Task: estimate the r2SCAN result for a periodically ordered alloy containing 1 B_In per 8 In lattice sites in indium phosphide (InP) (space group #216) (In7BP8 (F-43m), uncharged cell, stretched in the [111] direction with all other strains free to relax) (remark: the structure may change to another form before the highest stress).
Answer: dilatation at 20.3% applied strain in tension 15.1 %, dilatation at 21.4% applied strain in tension 16.1 %, dilatation at 22.8% applied strain in tension 17.6 % and dilatation at 25.3% applied strain in tension 20.2 %

Task: estimate the r2SCAN result for hafnia (HfO2) (space group #29) (polar orthorhombic structure with a > c > b, (001) plane sheared in the [100] direction, all other stresses relaxed to zero) (remark: past the peak, where the crystal may have given way).
Answer: change in volume when sheared to 7.9% strain 1.4 %

Task: estimate the r2SCAN result for a periodically ordered alloy containing 1 Ga_Mo per 16 Mo lattice sites in molybdenum (Mo) (space group #229) (charge-neutral Mo15Ga cell with Pm-3m symmetry, uniaxial tensile loading along [100], all other stress components relaxed to zero).
Answer: dilatation at 1% applied strain in tension 0.4 %, dilatation at 2.5% applied strain in tension 1.1 %, dilatation at 5% applied strain in tension 2.2 %, dilatation at 7.5% applied strain in tension 3.2 %, dilatation at 10% applied strain in tension 4.0 % and dilatation at 12.5% applied strain in tension 4.5 %

Task: estimate the r2SCAN result for a periodically ordered alloy containing 1 Ni_W per 16 W lattice sites in tungsten (W) (space group #229) (charge-neutral W15Ni cell with Pm-3m symmetry, uniaxial tensile loading along [100], all other stress components relaxed to zero).
Answer: dilatation at 1% applied strain in tension 0.4 %, dilatation at 2.5% applied strain in tension 1.0 %, dilatation at 5% applied strain in tension 2.0 %, dilatation at 7.5% applied strain in tension 2.8 %, dilatation at 10% applied strain in tension 3.5 % and dilatation at 12.5% applied strain in tension 3.9 %

Task: estimate the r²SCAN+rVV10 result for gallium(II) sulfide (GaS) (space group #194) (β-GaS structure, uniaxial tensile stress along [0001]) (remark: the structure may change to another form before the highest stress).
Answer: dilatation at 4.4% applied strain in tension 4.0 %, dilatation at 5% applied strain in tension 4.6 %, dilatation at 5.6% applied strain in tension 5.2 %, dilatation at 6.2% applied strain in tension 5.8 %, dilatation at 6.7% applied strain in tension 6.3 % and dilatation at 7.5% applied strain in tension 7.0 %

Q: What does r2SCAN give for silicon carbide (SiC) (space group #216) (stretched equally in all directions within (110), thickness unconstrained)?
A: The volumetric strain under a biaxial strain of 0.8% is 1.4 %, the volumetric strain under a biaxial strain of 2% is 3.5 %, the volumetric strain under a biaxial strain of 4% is 7.3 %, the volumetric strain under a biaxial strain of 6% is 11.1 %, the volumetric strain under a biaxial strain of 8% is 15.1 % and the volumetric strain under a biaxial strain of 10% is 19.3 %.

Q: What does r2SCAN give for beryllium selenide (BeSe) (space group #216) (under (111)[-1-12] shear, all other stress components relaxed)?
A: The change in volume when sheared to 21% strain is 0.4 %, the change in volume when sheared to 24.5% strain is 0.8 %, the change in volume when sheared to 28% strain is 1.4 %, the change in volume when sheared to 29.8% strain is 2.0 %, the change in volume when sheared to 30.6% strain is 2.4 % and the change in volume when sheared to 31.5% strain is 3.9 %.

Q: What does r2SCAN give for osmium (Os) (space group #194) (under (0001)[1-100] shear, all other stress components relaxed)?
A: The change in volume when sheared to 1.4% strain is 0.0 %, the change in volume when sheared to 3.5% strain is 0.1 %, the change in volume when sheared to 7% strain is 0.3 %, the change in volume when sheared to 10.5% strain is 0.7 %, the change in volume when sheared to 12.2% strain is 0.9 % and the change in volume when sheared to 14% strain is 1.1 %.